Relaxed structures from a DFT study of Be on Al's site at the Al core of the 30° Shockley partial in AlAs (F-43m)

They can include metastable forms and reference structures, such as a clean host or a free molecule. Learned potentials proposed many of the starting structures, and made any amorphous part.

The defect in the dipole's cell (Al287As288Be, net moment 1 μB), relaxed in r2SCAN:
576
Lattice="21.4726 -19.6914 0.9582 20.3661 19.6914 -0.876 0 0 16.0645" pbc="T T T"
As 12.513 9.416 -0.378
Al 14.848 10.229 -0.257
Al 28.775 10.244 -0.309
As 17.217 6.142 -0.206
As 24.19 6.135 -0.169
Al 19.54 6.954 -0.171
Al 26.499 6.958 -0.225
As 19.516 9.413 -0.189
As 26.469 9.41 -0.231
Al 21.836 10.23 -0.182
As 14.874 12.697 -0.236
Al 17.208 13.51 -0.16
Al 24.158 13.511 -0.177
As 21.95 2.857 -0.086
Al 17.278 3.684 -0.137
Al 24.256 3.679 -0.11
As 21.841 12.688 -0.15
As 17.269 15.972 -0.074
As 24.19 15.969 -0.103
Al 15.191 0.404 0.037
Al 22.082 0.402 0.042
Al 19.606 16.805 -0.048
As 12.932 -0.439 0.091
Al 26.925 -2.862 0.238
Al 12.98 -2.896 0.269
As 29.343 -6.955 0.384
As 31.689 -3.601 0.374
Al 10.741 -6.255 0.465
Al 31.668 -6.089 0.476
As 10.739 -3.845 0.473
As 8.407 -7.008 0.597
Al 6.133 -2.875 0.718
Al 34.036 -2.812 0.787
As 6.208 -0.41 0.877
Al 3.954 0.428 0.951
As 34.152 -0.352 1.119
As 41.255 -0.422 1.063
Al 38.959 0.413 1.119
As 4.238 2.881 1.202
Al 6.603 3.672 1.275
Al 34.546 3.752 1.44
As 6.656 6.14 1.372
As 34.588 6.196 1.496
Al 9.003 6.925 1.549
Be 32.263 0.685 1.568
As 32.284 2.877 1.644
Al 11.346 10.258 1.608
As 11.43 2.809 1.662
As 13.705 6.133 1.707
Al 29.964 7.002 1.662
As 29.946 9.445 1.68
Al 13.75 3.667 1.781
Al 27.71 3.7 1.825
As 20.708 6.135 1.845
As 27.665 6.154 1.778
Al 16.034 6.952 1.788
Al 23.023 6.952 1.836
As 16.021 9.415 1.763
As 22.993 9.407 1.823
Al 18.35 10.229 1.817
Al 25.307 10.224 1.784
As 18.366 12.69 1.848
As 25.301 12.677 1.815
As 18.458 2.862 1.892
As 25.42 2.858 1.904
Al 20.773 3.678 1.907
Al 20.691 13.511 1.868
Al 23.067 16.807 1.929
As 9.535 -0.599 1.999
Al 18.605 0.408 2.05
Al 25.587 0.404 2.027
As 20.743 15.971 1.95
As 16.305 -0.414 2.088
As 23.28 -0.42 2.052
As 30.36 -0.332 2.052
Al 11.712 0.377 2.057
As 18.761 -16.816 2.194
Al 21.08 -15.985 2.161
As 21.148 -13.523 2.241
Al 21.144 -6.146 2.249
As 21.089 -3.689 2.18
Al 16.429 -2.87 2.203
Al 23.405 -2.875 2.188
Al 16.533 -12.688 2.295
Al 23.474 -12.704 2.252
As 16.534 -10.234 2.324
As 23.499 -10.24 2.28
Al 18.849 -9.418 2.28
Al 25.828 -9.426 2.325
As 18.828 -6.962 2.263
As 25.828 -6.958 2.299
Al 14.178 -6.154 2.341
As 14.13 -3.698 2.289
As 28.139 -3.661 2.28
Al 30.466 -2.79 2.32
Al 28.158 -6.133 2.368
Al 9.555 -2.962 2.449
As 30.496 -10.283 2.467
Al 11.897 -9.442 2.455
As 11.88 -6.999 2.485
As 32.837 -6.949 2.514
Al 7.244 -6.198 2.618
Al 35.176 -6.154 2.715
As 7.252 -3.757 2.685
As 35.221 -3.681 2.79
Al 37.578 -2.882 2.892
Al 7.515 0.398 2.856
As 2.84 -0.419 2.964
Al 0.551 0.418 3.018
As 37.734 -0.417 3.089
Al 35.444 0.452 3.097
As 7.8 2.834 3.286
As 35.67 2.894 3.421
Al 33.439 6.994 3.523
Al 10.175 3.58 3.599
Al 31.117 3.762 3.612
As 10.18 6.071 3.589
As 12.512 9.413 3.639
As 31.124 6.201 3.654
Al 12.508 6.933 3.691
Al 28.782 10.246 3.699
As 14.946 2.851 3.827
As 28.856 2.889 3.844
As 17.212 6.133 3.811
As 24.191 6.138 3.843
Al 19.536 6.949 3.846
Al 26.497 6.965 3.788
As 19.515 9.409 3.827
As 26.472 9.418 3.783
Al 14.844 10.235 3.757
Al 21.836 10.227 3.835
As 14.864 12.707 3.777
Al 24.164 13.511 3.839
As 21.949 2.858 3.924
Al 17.272 3.673 3.881
Al 24.251 3.682 3.901
As 21.845 12.688 3.866
Al 17.201 13.512 3.854
As 17.253 15.976 3.939
As 24.209 15.972 3.916
Al 22.099 0.403 4.039
Al 29.036 0.444 3.963
Al 19.589 16.805 3.965
As 19.802 -0.419 4.051
As 26.751 -0.419 4.062
Al 15.096 0.399 4.076
As 22.221 -16.811 4.163
Al 17.619 -15.98 4.214
Al 24.557 -15.986 4.174
As 17.61 -3.696 4.205
As 24.591 -3.692 4.217
Al 19.915 -2.874 4.177
As 12.777 -0.43 4.17
As 17.673 -13.52 4.291
As 24.628 -13.524 4.262
Al 19.991 -12.7 4.255
Al 26.965 -12.715 4.328
As 20.007 -10.24 4.285
As 26.996 -10.247 4.347
Al 15.376 -9.427 4.342
Al 22.329 -9.424 4.284
As 15.355 -6.975 4.33
As 22.315 -6.964 4.264
Al 17.663 -6.151 4.272
Al 24.64 -6.152 4.291
Al 12.957 -2.882 4.294
Al 26.915 -2.874 4.251
As 13.07 -10.259 4.431
As 29.341 -6.955 4.402
As 31.688 -3.612 4.399
Al 29.331 -9.435 4.451
Al 10.703 -6.161 4.493
Al 31.67 -6.105 4.494
As 10.66 -3.694 4.512
As 8.401 -6.999 4.609
Al 6.167 -2.898 4.73
Al 34.047 -2.883 4.806
As 6.361 -0.432 4.875
Al 4.053 0.415 4.962
As 34.307 -0.415 5.133
As 41.186 -0.42 5.072
Al 38.89 0.42 5.126
As 4.255 2.874 5.216
Al 6.608 3.679 5.28
As 6.658 6.144 5.384
Al 34.592 3.766 5.465
As 34.59 6.205 5.522
Al 32.24 0.665 5.626
Al 9.004 6.928 5.561
Al 11.346 10.256 5.625
As 11.393 2.781 5.696
As 32.261 3.044 5.662
As 13.694 6.115 5.726
Al 29.954 7 5.674
As 29.944 9.442 5.688
Al 13.736 3.644 5.803
Al 27.691 3.706 5.847
As 27.657 6.156 5.792
Al 16.027 6.942 5.803
As 16.016 9.408 5.774
As 22.993 9.404 5.839
Al 18.346 10.224 5.831
Al 25.307 10.219 5.802
As 25.297 12.67 5.836
As 18.467 2.861 5.905
As 25.406 2.859 5.917
Al 20.78 3.677 5.923
As 20.711 6.134 5.86
Al 23.025 6.949 5.852
As 18.363 12.687 5.858
Al 20.688 13.509 5.879
Al 23.059 16.808 5.936
Al 18.635 0.407 6.04
Al 25.546 0.406 6.041
As 20.737 15.97 5.956
As 16.345 -0.424 6.052
As 23.251 -0.425 6.066
As 30.162 -0.418 6.056
As 18.741 -16.814 6.212
Al 21.066 -15.984 6.178
As 21.084 -3.693 6.199
Al 16.445 -2.879 6.205
Al 23.399 -2.879 6.205
Al 11.653 0.372 6.234
As 21.138 -13.524 6.257
Al 16.537 -12.683 6.315
Al 23.465 -12.703 6.269
As 16.534 -10.232 6.344
As 23.492 -10.242 6.297
Al 18.849 -9.419 6.298
Al 25.822 -9.432 6.345
As 18.826 -6.963 6.283
As 25.817 -6.967 6.316
Al 14.191 -6.173 6.343
Al 21.142 -6.15 6.266
As 14.151 -3.719 6.276
As 28.113 -3.682 6.301
Al 11.901 -9.464 6.444
As 11.894 -7.026 6.444
Al 28.147 -6.151 6.389
Al 30.45 -2.872 6.362
As 30.496 -10.282 6.482
As 32.836 -6.953 6.535
Al 7.242 -6.217 6.641
Al 9.545 -3.018 6.623
Al 35.175 -6.156 6.74
As 7.235 -3.774 6.726
As 35.216 -3.683 6.833
Al 37.574 -2.885 6.915
As 2.831 -0.416 6.931
Al 0.54 0.421 6.994
Al 7.356 0.429 6.978
As 37.724 -0.419 7.127
As 9.537 -0.612 7.245
Al 35.437 0.448 7.241
As 7.776 2.853 7.309
As 35.657 2.896 7.462
Al 10.167 3.597 7.63
As 10.172 6.081 7.606
Al 33.432 7.007 7.554
Al 31.085 3.795 7.708
As 31.109 6.229 7.674
Al 12.506 6.934 7.708
As 12.512 9.413 7.656
Al 28.776 10.23 7.715
As 14.97 2.855 7.84
As 17.218 6.141 7.825
Al 26.497 6.956 7.813
As 19.514 9.411 7.843
As 26.468 9.407 7.801
Al 14.847 10.229 7.772
As 14.871 12.697 7.791
As 21.949 2.855 7.945
As 28.835 2.888 7.855
Al 17.287 3.684 7.894
Al 24.254 3.678 7.928
As 24.189 6.133 7.863
Al 19.542 6.952 7.861
Al 21.835 10.225 7.851
As 21.835 12.684 7.882
Al 17.207 13.509 7.869
Al 24.152 13.502 7.855
As 24.171 15.959 7.93
Al 28.957 0.444 8.023
As 17.265 15.971 7.95
Al 19.599 16.805 7.979
As 12.994 -0.466 8.128
As 19.783 -0.417 8.076
As 26.688 -0.425 8.067
Al 15.241 0.41 8.061
Al 22.087 0.4 8.066
As 22.219 -16.812 8.172
Al 17.61 -15.981 8.239
Al 24.556 -15.986 8.184
As 17.603 -3.693 8.225
As 24.579 -3.698 8.234
Al 19.91 -2.872 8.196
As 17.669 -13.522 8.311
As 24.626 -13.525 8.273
Al 19.988 -12.702 8.274
Al 26.964 -12.723 8.345
As 20.005 -10.243 8.303
Al 22.325 -9.427 8.303
As 22.31 -6.968 8.282
Al 24.633 -6.157 8.31
Al 17.659 -6.149 8.29
Al 13.02 -2.928 8.3
Al 26.898 -2.876 8.276
As 26.994 -10.254 8.364
Al 15.371 -9.424 8.363
As 15.349 -6.971 8.352
As 29.338 -6.961 8.421
As 31.691 -3.618 8.431
As 13.058 -10.239 8.452
Al 29.329 -9.44 8.468
Al 10.752 -6.31 8.491
Al 31.668 -6.107 8.516
As 10.783 -3.901 8.497
As 8.408 -7.021 8.624
Al 6.109 -2.902 8.749
Al 34.045 -2.824 8.845
As 6.146 -0.431 8.906
Al 3.904 0.439 8.991
As 41.235 -0.421 9.079
Al 38.942 0.416 9.132
As 34.181 -0.367 9.2
As 4.233 2.884 9.237
Al 6.601 3.675 9.313
As 6.653 6.14 9.408
Al 34.541 3.76 9.504
As 34.588 6.203 9.542
Al 9 6.927 9.584
Al 11.346 10.255 9.643
As 11.443 2.814 9.689
As 32.233 3.024 9.674
As 13.708 6.135 9.739
Al 29.95 7.018 9.704
As 29.942 9.457 9.712
As 9.598 -0.62 9.795
Al 13.766 3.673 9.813
As 27.662 6.148 9.815
Al 16.038 6.953 9.82
As 16.021 9.416 9.793
Al 18.35 10.229 9.848
Al 25.311 10.224 9.819
As 25.304 12.678 9.847
As 18.467 2.863 9.925
As 25.418 2.858 9.944
Al 20.781 3.678 9.943
Al 27.713 3.693 9.892
As 20.712 6.135 9.878
Al 23.028 6.951 9.872
As 22.996 9.407 9.856
As 18.363 12.691 9.879
Al 20.688 13.51 9.9
As 30.074 -0.436 10.004
As 20.734 15.971 9.98
Al 23.056 16.804 9.963
As 16.336 -0.417 10.114
As 23.253 -0.424 10.091
Al 11.795 0.394 10.06
Al 18.632 0.409 10.083
Al 25.548 0.404 10.078
As 18.749 -16.816 10.225
Al 21.069 -15.985 10.193
As 21.082 -3.693 10.216
Al 16.449 -2.874 10.234
Al 23.396 -2.879 10.225
As 21.14 -13.525 10.273
Al 16.532 -12.684 10.335
Al 23.466 -12.708 10.286
As 23.49 -10.247 10.314
Al 18.848 -9.419 10.315
As 18.826 -6.963 10.299
As 25.81 -6.975 10.333
Al 21.141 -6.149 10.284
As 14.155 -3.713 10.322
As 28.093 -3.698 10.318
Al 32.204 0.673 10.343
As 16.534 -10.232 10.36
Al 25.818 -9.437 10.361
Al 14.191 -6.168 10.372
Al 28.137 -6.159 10.406
Al 9.576 -3.022 10.43
Al 30.412 -2.846 10.362
As 30.495 -10.283 10.501
Al 11.903 -9.457 10.49
As 11.895 -7.018 10.514
As 32.839 -6.954 10.552
Al 7.25 -6.205 10.648
Al 35.182 -6.162 10.75
As 7.259 -3.756 10.707
As 35.237 -3.697 10.83
Al 7.499 0.397 10.802
Al 37.591 -2.886 10.927
As 2.809 -0.422 10.994
Al 0.526 0.421 11.045
As 37.801 -0.43 11.123
Al 35.508 0.384 11.202
As 7.823 2.816 11.306
As 35.663 2.859 11.461
Al 10.197 3.588 11.637
As 10.182 6.075 11.618
Al 33.436 7.006 11.573
Al 31.143 3.829 11.726
As 31.108 6.259 11.701
Al 12.512 6.936 11.725
As 12.514 9.414 11.673
Al 28.783 10.249 11.739
As 17.216 6.138 11.843
Al 26.504 6.964 11.829
As 26.475 9.417 11.818
Al 14.847 10.233 11.79
As 14.868 12.701 11.812
As 14.956 2.858 11.859
As 28.892 2.861 11.879
Al 17.281 3.678 11.913
Al 24.259 3.679 11.947
As 24.196 6.136 11.881
Al 19.54 6.952 11.878
As 19.517 9.412 11.859
Al 21.839 10.231 11.867
As 21.847 12.691 11.897
Al 17.203 13.51 11.889
Al 24.166 13.514 11.871
As 24.214 15.976 11.941
As 21.955 2.858 11.964
As 17.258 15.972 11.977
Al 19.591 16.804 12.002
As 19.805 -0.416 12.099
As 26.701 -0.424 12.109
Al 15.12 0.407 12.087
Al 22.104 0.404 12.094
Al 28.998 0.387 12.056
As 22.215 -16.81 12.192
Al 17.601 -15.989 12.25
Al 24.552 -15.985 12.21
As 17.612 -3.692 12.246
Al 19.917 -2.872 12.217
As 12.811 -0.434 12.158
As 17.67 -13.526 12.325
As 24.626 -13.524 12.295
Al 19.987 -12.703 12.29
As 20.003 -10.243 12.32
Al 22.324 -9.427 12.319
As 22.309 -6.967 12.3
Al 24.632 -6.157 12.328
Al 17.665 -6.147 12.309
As 24.577 -3.698 12.254
Al 12.968 -2.889 12.312
Al 26.896 -2.874 12.295
Al 26.963 -12.716 12.365
As 26.996 -10.248 12.38
Al 15.379 -9.421 12.381
As 15.357 -6.97 12.372
As 29.345 -6.954 12.435
As 31.704 -3.593 12.424
As 13.073 -10.248 12.475
Al 29.332 -9.434 12.486
Al 10.708 -6.165 12.506
Al 31.672 -6.087 12.525
As 10.671 -3.7 12.506
As 8.404 -6.995 12.644
Al 6.173 -2.89 12.761
Al 34.084 -2.856 12.844
As 6.376 -0.425 12.857
Al 32.289 0.668 12.942
Al 4.059 0.412 12.968
As 41.208 -0.423 13.116
As 34.43 -0.445 13.246
Al 38.918 0.416 13.173
As 4.26 2.87 13.243
Al 6.621 3.66 13.315
As 6.664 6.131 13.411
Al 34.574 3.761 13.498
As 34.6 6.206 13.556
Al 9.007 6.925 13.596
As 11.417 2.806 13.717
As 32.289 3 13.699
Al 29.957 7.013 13.732
As 29.943 9.455 13.736
Al 11.345 10.261 13.656
Al 13.747 3.66 13.836
As 13.703 6.127 13.758
As 27.666 6.147 13.829
Al 16.033 6.95 13.836
As 16.021 9.414 13.809
Al 25.309 10.225 13.835
As 18.465 2.864 13.94
Al 27.726 3.689 13.875
As 20.711 6.136 13.893
Al 23.027 6.952 13.886
As 22.995 9.408 13.872
Al 18.35 10.229 13.864
As 18.367 12.69 13.894
As 25.301 12.677 13.867
Al 20.692 13.512 13.913
As 25.427 2.859 13.959
Al 20.779 3.679 13.958
As 20.746 15.973 13.991
Al 23.071 16.811 13.97
As 16.325 -0.416 14.093
As 23.268 -0.419 14.124
As 30.299 -0.356 14.053
Al 18.621 0.409 14.08
Al 25.572 0.405 14.113
As 18.745 -16.814 14.241
Al 21.066 -15.984 14.21
As 21.085 -3.688 14.239
Al 16.433 -2.872 14.239
Al 23.401 -2.875 14.245
Al 11.648 0.381 14.177
As 21.141 -13.523 14.29
Al 16.539 -12.679 14.348
Al 23.467 -12.701 14.303
As 23.495 -10.239 14.329
Al 18.851 -9.414 14.333
As 18.827 -6.959 14.32
As 25.823 -6.962 14.348
Al 21.143 -6.146 14.303
As 14.136 -3.704 14.316
As 28.128 -3.67 14.325
As 16.538 -10.227 14.381
Al 25.824 -9.427 14.377
Al 14.183 -6.158 14.378
Al 28.152 -6.137 14.417
Al 30.453 -2.797 14.362
As 30.497 -10.284 14.515
Al 11.896 -9.441 14.483
As 11.883 -6.999 14.483
As 32.836 -6.947 14.565
Al 9.555 -2.967 14.603
Al 7.245 -6.198 14.676
Al 35.179 -6.161 14.776
As 7.248 -3.757 14.753
As 35.228 -3.698 14.869
Al 37.581 -2.882 14.953
As 9.591 -0.588 14.968
As 2.858 -0.414 14.959
Al 0.563 0.419 15.034
Al 7.426 0.41 14.972
As 37.778 -0.424 15.182
Al 35.492 0.435 15.281
As 7.788 2.844 15.34
As 35.68 2.892 15.483
As 10.177 6.076 15.637
Al 33.434 7.015 15.577
Al 10.172 3.587 15.659
Al 31.152 3.75 15.737
As 31.128 6.198 15.713
Al 12.506 6.936 15.74
As 14.963 2.856 15.874
As 28.879 2.886 15.892
As 19.774 -0.414 16.115
As 26.804 -0.407 16.118
Al 29.119 0.444 16.065
As 22.226 -16.812 16.202
Al 24.563 -15.989 16.215
Al 19.903 -2.869 16.231
Al 17.619 -15.98 16.27
As 17.679 -13.52 16.341
As 24.631 -13.526 16.304
Al 19.994 -12.698 16.307
As 20.011 -10.238 16.335
Al 22.332 -9.421 16.335
As 22.32 -6.961 16.315
Al 17.653 -6.142 16.324
Al 24.644 -6.146 16.341
As 17.593 -3.686 16.26
As 24.6 -3.685 16.267
Al 26.971 -12.725 16.373
As 26.998 -10.253 16.393
Al 15.369 -9.415 16.395
As 15.342 -6.961 16.387
As 13.055 -10.227 16.485
Al 29.332 -9.435 16.5
